Calculated properties

| crystal | space group | case | functional | remark | magnetic moment [Bohr magnetons per atom] | measured |
|---|---|---|---|---|---|---|
| BaNiO3 (barium nickelate) | Pm-3m, no. 221 | - | r2SCAN meta-GGA | doubtful | 0.29 | - |
| Au2V | I4/mmm, no. 139 | - | TPSS | not the ground state | 0.63 | - |
| Mo4NbRu | Cmm2, no. 35 | - | TPSS | - | 0.12 | - |
| Ba2Er2O5 | C2/m, no. 12 | +0.75% biaxial strain in the (010) plane | r2SCANh | - | 0.67 | - |
| BaCrO3 | Pm-3m, no. 221 | on the lattice of BaMoO3 | r2SCAN-L | - | 0.40 | - |
| OsHBr6 | C2/m | at 2 GPa | DFT-LDA | - | 0.00 | - |
| Li3InMn4Sn4 | I4mm | - | HSE12s | - | 1.44 | - |
| Br4CuSr | I4/mcm, no. 140 | - | TASK | - | 0.17 | - |
| CoC2N2S2 | C2/m | at 2 GPa | HSE06 hybrid DFT | - | 0.43 | - |
| OsTlCl6 | R-3m | - | PBEsol+SOC | - | 0.00 | - |
| wolframite nickel tungstate | - | -1.5% biaxial strain in the (100) plane | r2SCAN+rVV10 | not the ground state | 0.33 | - |
| Ag3Ni2 | R-3m, no. 166 | - | AM05 | doubtful | 0.09 | - |
| Co2MoNb2Ta | Cmmm, no. 65 | on the lattice of TaNb2W2Mo | PBEsol+SOC | - | 0.39 | - |
| L12 InNi3 | - | -2.4% uniaxial strain along [001] | r2SCAN+rVV10 | - | 0.23 | - |
| FeNb5 | P4/mmm, no. 123 | -0.8% biaxial strain in the (001) plane | DFT-LDA | - | 0.04 | - |
| CoFeRhSi | F-43m, no. 216 | +1% uniaxial strain along [001] | DFT-LDA | - | 1.13 | - |
| 1T-manganese diselenide | - | - | r2SCAN+rVV10+SOC | - | 1.01 | MnSe2 (P-3m1): saturation moment per atom 1.3 μB (monolayer, film, approximate, MBE-grown on GaSe-seeded GaAs) |
| A-type gadolinium oxide | - | -3.6% biaxial strain in the (10-10) plane | TASK | - | 2.80 | - |
| MnO2Se2Sr2Zn | Cm, no. 8 | - | GGA-PBEsol | - | 0.00 | - |
| L12 MnNi3 | - | +2% uniaxial strain along [001], other dimensions held | HSE06 hybrid DFT | - | 1.47 | unstrained MnNi3 (Cu3Au type (L1_2), Pm-3m): saturation moment per atom 1.02 μB |
| CoF6Rb | R-3m, no. 166 | on the lattice of RbIrF6 | SCAN+rVV10 | - | 0.25 | - |
| CrGe2VZr2 | Immm, no. 71 | - | TASK | - | 0.89 | - |
| FeAl (iron monoaluminide) | Imma, no. 74 | +3% biaxial strain in the (001) plane | r2SCAN+SOC | - | 1.14 | - |
| Co8N | Fm-3m, no. 225 | on the lattice of Mn8N | HISS | doubtful: the cell isn't fully relaxed | 2.25 | - |
| As2Fe2O7 | C2/m, no. 12 | on the lattice of Fe2P2O7 | mTASK | - | 0.73 | - |
| BrCdCl5Fr2Mn | Cm, no. 8 | - | DD-RSH-CAM | - | 0.50 | - |
| FeNiPt2 | P4/mmm, no. 123 | +1% biaxial strain in the (001) plane | HSE03 | - | 1.42 | - |
| MoSe3TeV | P3m1, no. 156 | - | r2SCAN+rVV10+SOC | - | 0.17 | - |
| FeGa | Pm-3m, no. 221 | - | SCAN | - | 1.14 | - |
| GaIrRuV | F-43m, no. 216 | at 4.5 GPa | DFT-LDA | - | 0.20 | - |
| FeTa5 | P4/mmm, no. 123 | +1.2% biaxial strain in the (100) plane | GGA-PBEsol | - | 0.07 | - |
| Cu3O4Sr | Cmmm, no. 65 | - | LDA+U | doubtful | 0.12 | - |